DFT results

tetragonal Ta4Pt5Ge5 in I-4 (temperature: 900, doping: 20) was studied in r2SCAN's bands with HSE06's correction to the gap (with spin-orbit coupling), where its calculated Eg with SOC (negative values indicate band overlap) equals 1.60 eV.